{"compound": "triclinic C11H15BO3", "space_group": "P-1", "method": "HSE06", "theoretical direct band gap [eV]": 4.28, "theoretical Eg^SOC [eV]": 4.27}
{"compound": "triclinic KAg2CuCl6", "space_group": "P1", "method": "r2SCAN+U+rVV10", "Ag 4d PDOS at EF (states/eV/Ag atom)": 0.56, "Cu 3d PDOS at EF (states/eV/Cu atom)": 0.050, "Cl 3p PDOS at EF (states/eV/Cl atom)": 0.29}
{"compound": "monoclinic Ag3OsBr2F6", "space_group": "C2/m", "method": "r2SCAN", "mean Ag Bader volume [Å^3]": 21.8, "mean Os Bader volume [Å^3]": 10.6, "mean Br Bader volume [Å^3]": 31.5, "mean F Bader volume [Å^3]": 14.2}
{"compound": "Rb3Zr2P5S18", "space_group": "Cc", "method": "r2SCAN+rVV10", "per-atom electron population of the occupied Rb(4p) states": 6.0, "Rb 4p-band center vs. VBM (occupied states) [eV]": -10.06, "per-atom electron population of the occupied Zr(4d) states": 2.6, "per-atom electron population of the occupied P(3p) states": 2.8, "per-atom electron population of the occupied S(3p) states": 4.6, "S 3p-band center vs. VBM (occupied states) [eV]": -2.21}
{"compound": "orthorhombic LaMg5Ni2", "space_group": "Immm", "method": "r2SCAN", "B0 [GPa]": 54}
{"compound": "AgZn3", "space_group": "Pmm2", "method": "r2SCAN", "11 component of the elastic stiffness tensor in Voigt notation [GPa]": 153, "12 component of the elastic stiffness tensor in Voigt notation [GPa]": 71.3, "13 component of the elastic stiffness tensor in Voigt notation [GPa]": 69.4, "22 component of the elastic stiffness tensor in Voigt notation [GPa]": 182, "23 component of the elastic stiffness tensor in Voigt notation [GPa]": 76.6, "33 component of the elastic stiffness tensor in Voigt notation [GPa]": 147}
{"compound": "PdPt2As", "space_group": "Cmcm", "method": "r2SCAN", "ρλ along the worst axis [×10⁻¹⁶ Ω m²]": 17.9}
{"compound": "alpha-Ge", "method": "r2SCAN", "G-modulus [GPa]": 55.2, "E [GPa]": 132, "ν": 0.19, "crystallographic density Dx [g/cm³]": 5.29, "hydrostatic bulk modulus [GPa]": 71.5, "universal anisotropy index (5G_V/GR + KV/KR − 6)": 0.30, "expt.": "shear modulus 55 GPa (polycrystal, 298 K), Young's modulus 131.6 GPa (isotropic aggregate from single-crystal elastic constants), Poisson's ratio 0.278 (diamond cubic, 125 to 375 K), density 5.35 g/cm³ (diamond cubic, given as specific gravity), bulk modulus 77 GPa (experimental reference value)"}
{"compound": "monoclinic Li3Ho2BiSe6", "space_group": "C2/m", "method": "r2SCAN", "Bi-site Vzz [×10²¹ V/m²]": -4.95, "electric field gradient asymmetry η at the bismuth nucleus": 0.42, "magnitude of the Bi quadrupole coupling constant [MHz]": 50.5, "Bi NQR frequency ν_NQR (highest line) [MHz]": 8.29}
{"compound": "triclinic CsH6I3", "space_group": "P-1", "method": "r2SCAN+rVV10", "NN H–H separation [Å]": 0.75, "minimum hydrogen–iodine bond distance d_min [Å]": 1.73, "minimum cesium–hydrogen bond distance d_min [Å]": 3.31}
{"compound": "monoclinic Nb2Mn3Fe", "space_group": "C2", "method": "r2SCAN", "formation energy from the elements [eV/atom]": -0.01}
{"compound": "orthorhombic AuCrSnSe3", "space_group": "Cmcm", "method": "r2SCAN", "log-log slope of magnetic moment versus volume": 0.23, "hydrostatic bulk modulus [GPa]": 45.8}